Simulation summary

rev-vdW-DF2 run on MgPbO2 (No. 99), V_Pb (q = 0) (site 1 of 3), 24-atom supercell, elemental reference states finished: energy of formation = 3.5 eV
r2SCAN run on Co2SiO4 (cobalt orthosilicate) (No. 227), V_Si (q = 0), 28-atom supercell, elemental reference states (remark: doubtful: it includes the strain energy of another functional's geometry) finished: energy of formation = 9.1 eV
BLYP run on Sc5Al2N7 (No. 12), Al_Sc (q = 0) (site 3 of 3), 42-atom supercell, elemental reference states (remark: doubtful: it includes the strain energy of another functional's geometry) finished: energy of formation = 1.5 eV
r2SCAN run on Be2Ir4GaAl (R-3m), neutral Be-on-Ga antisite, 32-atom cell, from the pure elements finished: energy of formation = 0.2 eV
LDA run on HfZrC2 (No. 59), V_C (q = 0) (next to 2 Hf and 4 Zr), 32-atom supercell, elemental reference states finished: energy of formation = 1.3 eV
PBE run on LiGaAsI (R3m), neutral Ga interstitial, 28-atom cell, from the pure elements finished: energy of formation = 1.7 eV
LDA run on aktashite (Cu6Hg3As4S12), V_As (q = 0) (site 2 of 2), 25-atom supercell, elemental reference states (remark: doubtful: it includes the strain energy of another functional's geometry) finished: energy of formation = 1.8 eV
PBEsol run on Hg3ZnSe2Te2 (P1), neutral Te-on-Zn antisite, 32-atom cell, from the pure elements finished: energy of formation = 2.0 eV